Computed values

PBE+D3(BJ) run on GaInSe₂ (space group R3m, No. 160) finished: mean electron mass = 0.07 electron masses
PBE run on ScLaF₆ (space group P2/m, No. 10) (remark: doubtful) finished: mean electron mass = 4.06 electron masses
LDA run on BiSbTe₃, two-dimensional (2D) nanosheet finished: mean electron mass = 0.09 electron masses
LDA run on ZnMg₃Se₄ (space group Cm, No. 8) finished: mean electron mass = 0.15 electron masses
LDA run on Li3SbO4 (space group Pmn21) finished: mean electron mass = 0.52 electron masses
r2SCAN run on In2Ge2O7 (space group Fd-3m) finished: mean electron mass = 0.22 electron masses
r2SCAN+rVV10 run on NiCdCl₄ (space group C2/m, No. 12) (remark: doubtful) finished: mean electron mass = 2.68 electron masses
PBE run on La₂SbF₂Cl (space group P4mm, No. 99) (remark: doubtful: the gap is so narrow that the bands may be inverted) finished: mean electron mass = 0.16 electron masses
PBE run on MoWCd₂O₈ (space group P2, No. 3), under uniaxial strain of +2.4% in the [001] direction, other dimensions fixed (remark: doubtful: the k-points may have missed a band edge, or a crossing of bands) finished: mean electron mass = 1.52 electron masses
PBE+D3 run on BiCa₆Na₂SbO₁₂ (space group R3̄, No. 148) finished: mean electron mass = 0.57 electron masses
PBE run on GeSn₅N₈ (space group Pm, No. 6) (remark: doubtful: the gap is so narrow that the bands may be inverted) finished: mean electron mass = 0.11 electron masses
PBEsol run on ZnMg₃Te₄ (space group Cmmm, No. 65) (remark: doubtful: the gap is so narrow that the bands may be inverted) finished: mean electron mass = 0.49 electron masses
r2SCAN run on GeSi₂O₆ (space group C222, No. 21) finished: mean electron mass = 0.54 electron masses
revPBE run on In5GaTe2Se4, sheet, -1.5% biaxial strain in its plane finished: mean electron mass = 0.19 electron masses
PBEsol run on Ti₂SnO₆ (space group C2, No. 5) (remark: doubtful) finished: mean electron mass = 2.13 electron masses
RPBE run on TiSi₂O₆ (space group C2, No. 5), in the Si₂GeO₆ lattice (remark: doubtful) finished: mean electron mass = 4.55 electron masses
r2SCAN run on Zn₂Mg₂S₃Se (space group P3m1, No. 156), (101̄0) in-plane biaxial strain of +2.4% finished: mean electron mass = 0.22 electron masses
PBEsol run on scheelite-type VLuO₄ finished: mean electron mass = 2.07 electron masses
LDA run on calcite-type GaBO₃, (101̄0) in-plane biaxial strain of +1% finished: mean electron mass = 0.60 electron masses
TPSS run on gamma-MgH2 (space group Pbcn), -1% biaxial strain in the (001) plane finished: mean electron mass = 0.54 electron masses
PBE run on B₆N₅P (space group Cm, No. 8), (001) in-plane biaxial strain of +2.4% finished: mean electron mass = 0.47 electron masses
PBEsol run on HfGa₂BaO₆ (space group I4̄2m, No. 121) finished: mean electron mass = 0.40 electron masses
LDA run on ZnScInO₄ (space group R3m, No. 160), at 8 GPa finished: mean electron mass = 0.28 electron masses
LDA run on ZnCd₂MgTe₄ (space group Cm, No. 8), uniaxial strain ∥ [001]: +1% finished: mean electron mass = 0.08 electron masses